Simulation summary

crystal	symmetry	functional	result
MoFeP	P2_1/m, no. 11	r2SCAN	formation energy -0.4 eV/atom
ScFeNi2C	P4/mmm, no. 123	r2SCAN	unscreened plasma energy of free electrons 3.23 eV; least unscreened plasma energy over polarisations 3.04 eV; lowest plasmon 10.63 eV; sunlight absorbed by an opaque piece 50 %; daylight through a 10 nm film 31 %; width of hyperbolic range 0.00 eV